BMe3 adsorbed on Si(100)-(2×1), with one H on each dimer atom, coverage 0.85 × 10¹⁴ cm⁻², molecular state
functional: rev-vdW-DF2//r2SCAN+rVV10
remark: not checked against measurements
adsorption energy (negative if bound): -0.29 eV

CO on bare alpha-Al₂O₃(0001), coverage 0.73 × 10¹⁴ cm⁻², molecular state
functional: HSE06-D3//r2SCAN+rVV10
adsorption energy (negative if bound): -0.73 eV

MoF6 adsorbed on bare anatase TiO2(101), coverage 0.86 per nm², intact
functional: ωB97M-V//r2SCAN+rVV10
remark: not checked against measurements; at best metastable, as a reacted form is lower in r2SCAN+rVV10
adsorption energy (negative if bound): -0.53 eV

HF adsorbed on hydroxylated m-HfO₂(1̄11), 2.3 terminal + 2.3 bridging OH nm⁻², coverage 0.76 × 10¹⁴ cm⁻², molecular state
functional: HSE06-D3//r2SCAN+rVV10
remark: not checked against measurements; at best metastable, as a reacted form is lower in r2SCAN+rVV10
adsorption energy (negative if bound): -0.64 eV

N₂O adsorbed on TiN(111) terminated by a complete O layer on the sites of the next N layer, coverage 1.08 × 10¹⁴ cm⁻², molecular state
functional: r2SCAN+rVV10
remark: not checked against measurements; an idealized termination; at best metastable, as a reacted form is lower in r2SCAN+rVV10
adsorption energy (negative if bound): -0.21 eV

Mo((CH3)3CN)2(N(CH3)2)2 adsorbed on Mo(111)
functional: rev-vdW-DF2
remark: this method missed its lab check; some starts fell apart, so it may be short-lived
adsorption energy E_ads (negative = bound): -4.77 eV
E_form using solid Mo and CH₄, NH₃ and H₂ gases as references: 5.75 eV

3-hexyne adsorbed on amorphous SiO2 with 2.1 OSiMe3 and 2.1 OH per nm², coverage 0.69 per nm², intact
functional: RPBE-D3//r2SCAN+rVV10
remark: not checked against measurements; distant slab atoms move, so it may depend on the cell's size; one small patch, and a learned potential made the glass; the surface is metastable, as it has a lower form; at best metastable, as a reacted form is lower in r2SCAN+rVV10
adsorption energy (negative if bound): -0.58 eV

CH-precovered Ru(0001) (9.8 CH per nm²) with adsorbed NH₃, in-plane cell area 1.02 nm²
functional: rev-vdW-DF2
remark: this method missed its lab check on clean surfaces
adsorption energy E_ads (negative = bound): -1.06 eV
shift in adsorption energy vs. the clean surface (positive if weaker): 0.13 eV

SiCl₄ on the fluorinated rutile GeO₂(110) surface carrying 5.6 terminal and 5.6 bridging F atoms per nm², coverage 0.93 × 10¹⁴ cm⁻², molecular state
functional: r2SCAN+rVV10
remark: not checked against measurements; depends on the slab's thickness
adsorption energy (negative if bound): -0.38 eV

SnCl4 adsorbed on β-Si3N4(0001) with 6.0 NH2 and 6.0 NH per nm², coverage 0.67 per nm², intact
functional: RPBE-D3//r2SCAN+rVV10
remark: not checked against measurements
adsorption energy (negative if bound): -1.02 eV